DFT results

PET-OMat corrected by r2SCAN, by classical dynamics predicts that Ca2NdNbO6 [R3] (element: O, temperature: 1200, vacancies: 2) (remark: the mean slope of a curved Arrhenius plot) has an activation energy of O's diffusion with 2% of its sites empty, in dynamics under a potential corrected by DFT of 0.48 eV.